Formula; Space group; Theory; Result
tungsten dioxide; P21; r²SCAN+U; "computed gap's slope with the logarithm of the volume 2.17 eV; gap's slope with pressure -9.0 meV per GPa; computed least direct gap's slope with the logarithm of the volume 2.93 eV"
Hf3Ir2CuInSb2; Imm2; r²SCAN; "computed gap's slope with the logarithm of the volume -0.75 eV; gap's slope with pressure 5.3 meV per GPa; computed least direct gap's slope with the logarithm of the volume -1.65 eV"
Ce3CmO8; Pm-3m; r²SCAN; "computed gap's slope with the logarithm of the volume -2.71 eV; gap's slope with pressure 14.5 meV per GPa; computed least direct gap's slope with the logarithm of the volume -2.69 eV; growth of the moments for 1% more volume 0.46 %"